Simulation summary

## AlAs (aluminium arsenide) [No. 216], As PKA, PKA coordinated by 4 Al, 144-atom supercell, 0 K, recoil about 3° off [110] and 33° from the direction to a bonded neighbor, impact parameter 0.2 Å with the As atom 4.0 Å ahead, single trajectory, PKA energy 32.6 eV
r²SCAN molecular dynamics results
kinetic energy of the struck atom (at 678.64 fs): 0.28 eV
kinetic energy of the struck atom (at 1013.89 fs): 0.42 eV

## GaP (gallium monophosphide) [No. 216], P PKA, single 39.1 eV recoil along [0.32 -0.48 1] in a 144-atom cell at 0 K, 4-fold Ga coordination, launched 26° from the vector to a bonded neighbour, initial line of flight passing 1.0 Å from the Ga atom 2.1 Å ahead
r²SCAN molecular dynamics results
remark: may be off, as a trajectory didn't conserve energy well
kinetic energy of the struck atom (at 38.16 fs): 12.49 eV
kinetic energy of the struck atom (at 58.14 fs): 9.54 eV
kinetic energy of the struck atom (at 88.44 fs): 0.59 eV
kinetic energy of the struck atom (at 130.88 fs): 0.43 eV
kinetic energy of the struck atom (at 194.32 fs): 0.20 eV
kinetic energy of the struck atom (at 289.85 fs): 0.10 eV